First-principles data

Crystal	Symmetry	Case	Theory	Remark	Result
InRh2Fe	P4/mmm	P4/mmm atomic arrangement with 33% mixed pairs	PET-OMat-S (machine-learned potential)	-	energy relative to the Fm-3m ordering -11.23 meV atom⁻¹
Rh5Co3	P4/mmm	in the unit cell of Co3Pt5	PBEsol	-	DOS near EF (about ±0.2 eV) 1.657 states/eV per atom; spin polarization around the Fermi energy -2.77 %; largest on-site spin moment 1.777 μ_B; orbital moment of the most magnetic element 0.095 μ_B
K2NiF4-type Rb2ZnF4	I4/mmm	-	HSE06	-	calculated energy band gap 6.66 eV
SnNa2BrI3	I4mm	P = 1.5 GPa	vdW-DF-C09	-	calculated energy band gap 0.65 eV
In2CuAu2Co	P3m1	-	OFR2	-	net magnetic moment μ 0.12 Bohr magnetons per atom
Al3GaIn3P7	R3m	-1% equibiaxial strain in (0001)	HSE06	-	calculated energy band gap 1.85 eV
Ag2Ni3Co	P3m1	-	PBEsol	-	net magnetic moment μ 0.57 Bohr magnetons per atom
TaZr5	P-62m	-	WC	-	DOS near EF (about ±0.2 eV) 1.383 states/eV per atom
HfSnGe2O8	C2/m	-	PBEsol	-	reciprocal of the direction-averaged inverse hole effective mass 1.491 m_0; Voigt–Reuss–Hill shear modulus 109.8 GPa; Young's modulus (Voigt–Reuss–Hill average) 282.4 GPa; Poisson's ratio (Voigt–Reuss–Hill average) 0.286; isotropic aggregate VP 7.103 km/s
Ru3Cu2Co7	P3m1	on the lattice of Ru3Al2Co7	PBEsol	-	calculated energy band gap 0.00 eV
NiPd2RuSi4	Pm	-	SevenNet-l3i5 (machine-learned potential)	without LO-TO splitting	highest phonon wavenumber at q = 0 (without LO–TO splitting) 393 1/cm
ordered LaP0.2Sb0.8	I4/mmm	+1.2% equibiaxial strain in (001)	r2SCAN	-	atomic volume 34.6 A^3/atom
Pd3V	P6_3/mmc	-0.75% equibiaxial strain in (0001)	PBEsol	-	DOS near EF (about ±0.2 eV) 0.834 states/eV per atom; spin polarization around the Fermi energy 44.11 %; largest on-site spin moment 0.909 μ_B; magnetocrystalline anisotropy energy (positive for an easy axis) -0.083 meV atom⁻¹; magneto-crystalline anisotropy energy (MAE) per volume (positive values favour an easy axis) -0.952 MJ/m³; orbital moment of the most magnetic element -0.002 μ_B
Hg3BeS4	P-43m	P = 0.5 GPa	DSH	-	calculated energy band gap 1.43 eV
BaIrPb	P4/nmm	-	PBEsol	-	DOS near EF (about ±0.2 eV) 0.714 states/eV per atom
ordered PbCd2Se1.5Te1.5	Cm	-	PBEsol	-	reciprocal of the direction-averaged inverse hole effective mass 0.711 m_0
Ga5Ni2RuTi2	P4/mmm	-	r2SCAN	-	E_f -0.43 eV per atom
InSe	-	atomically thin sheet	PET-OMAD-S (machine-learned potential)	-	mean in-plane stiffness (2D Young's modulus) 45.46 N/m
SnFeLaN	P4/nmm	magnetic ordering: ferromagnetic	r2SCAN	-	DOS near EF (about ±0.4 eV) 0.317 states/eV per atom; spin polarization around the Fermi energy -13.26 %; largest on-site spin moment 2.695 μ_B
Ta3Ba4NaO12	Im-3m	+4.5% [110]/[001] shear strain	HSE06+BSE	-	Eb^exc of the direct-exciton ground state 0.623 eV; E_opt (first bright exciton) 4.030 eV; 589 nm refractive index with excitonic contributions included 2.214
AlMg3NiCe	Cmcm	-	MACE-MPA-0 (machine-learned potential)	without LO-TO splitting	highest phonon wavenumber at q = 0 (without LO–TO splitting) 304 1/cm
Cs2TeO3	P321	-	HSEsol	-	calculated direct gap Eg,dir 4.773 eV
NaLi2Rh3S6	R-3	+1.6% uniaxial strain along [0001]	PBEsol	-	reciprocal of the direction-averaged inverse hole effective mass 1.274 m_0; strain energy 0.943 meV atom⁻¹; uniaxial stress (tension positive) 1.160 GPa
ordered Zn0.8Hg0.2Se0.2Te0.8	P1	+0.8% equibiaxial strain in (001)	HSE06	-	calculated energy band gap 1.52 eV
VSn3Se3Te5	P3m1	-	PBEsol+DMFT	-	maximum PM-phase persistent d-shell moment 1.748 μ_B; largest instantaneous d-shell magnetic moment 2.426 μ_B; ratio of the quasiparticle effective mass to the band mass 2.350
Ga4AuSb	R-3m	-	r2SCAN	-	E_f -0.03 eV per atom
KCs2HS2O8	C2/m	in the unit cell of Cs2KHSe2O8	DD-r²SCANH+SOC	-	calculated direct gap Eg,dir 9.716 eV
AlCu4Ir2	C2/m	-	PBEsol	-	ρ 12.48 g/cc; mean distance to the closest neighbouring atom 2.497 Å; cell length a 10.83 Å; lattice constant b 2.728 Å; lattice parameter c 6.412 Å; conventional unit cell angle β 110.9 degrees
CdI2-type SiS2	-	+4.5% [0001]/[11-20] shear strain	r²SCAN+D3(BJ)	-	strain energy 1.195 meV atom⁻¹; shear stress component 0.466 GPa
TiSiO4	I4_1/a	ε_[110] = +3%, uniaxial	HSE06	-	calculated energy band gap 4.01 eV
Na2AlH5	P4/mmm	+1.2% biaxial strain in the (110) plane	r²SCAN+rVV10	-	reciprocal of the direction-averaged inverse hole effective mass 0.911 m_0; 50th-percentile optical transition energy 7.550 eV; strain energy 0.713 meV atom⁻¹; average in-plane stress (tensile positive) 0.814 GPa
Ti5Mo4Ir	P4/mmm	-	r2SCAN	-	atomic volume 15.5 A^3/atom